uncovered, distorted (100) face of TaN in its cubic phase, surface Ta atom (bonded to 5 N, and to N and Si of the adsorbate; 0.4 Å below the adsorbate-free surface's top heavy atom) beside reacted SiH3(NiPr2) (split into C6H16NSi (on N and Ta) and H (on Ta)), coverage = 0.65/nm2 by r2SCAN ΔSCF on r2SCAN+rVV10 geometries (remark: its lab check passed, but had no case like this; the thin slab distorts; the surface is metastable, as it has a lower form; the slab is probably too thin, so it may be 0.4 eV off; its calibration, in a metal, may not carry over; other products may be lower) -> Ta 4f7/2 binding energy (referenced to the Fermi level, calibrated to one measured line) 24.00 eV
amorphous oxide of In and Ga in the atomic ratio 3:1, O atom (neighbours In at 2.04 Å (which has 4 O), In at 2.06 Å (5 O), In at 2.09 Å (5 O); 2.54 Å from the defect) at an O vacancy (charge 0; the missing O was bonded to 2 In and 1 Ga; nearest metals Ga at 1.6 Å, In at 2.2 Å, In at 2.6 Å, Ga at 3.0 Å and In at 3.6 Å) by LAK ΔSCF on r2SCAN geometries (remark: not checked against measurements; a learned potential made the glass) -> O 1s core-level shift (CLS) from the mean O binding energy in the pristine film 0.08 eV